Calculated properties

Formula & Space group & Theory & Result \\
\hline
Ca2Au2Sn3 & C2/m & r²SCAN & ⟨V$_{Bader}$⟩(Ca) 14.8 Å³; ⟨V$_{Bader}$⟩(Au) 29.4 Å³; ⟨V$_{Bader}$⟩(Sn) 28.4 Å³ \\
Na$_{3}$EuI$_{6}$ & C2 & r²SCAN+rVV10 & ⟨V$_{Bader}$⟩(Na) 10.0 Å³; ⟨V$_{Bader}$⟩(Eu) 19.8 Å³; ⟨V$_{Bader}$⟩(I) 54.2 Å³ \\
CaRu$_{3}$O$_{12}$ & R3c & r²SCAN & ⟨V$_{Bader}$⟩(Ca) 12.5 Å³; ⟨V$_{Bader}$⟩(Ru) 12.2 Å³; ⟨V$_{Bader}$⟩(O) 18.8 Å³ \\
La2Pt5Zn3 & Ibam & r²SCAN & ⟨V$_{Bader}$⟩(La) 20.5 Å³; ⟨V$_{Bader}$⟩(Pt) 22.7 Å³; ⟨V$_{Bader}$⟩(Zn) 12.7 Å³ \\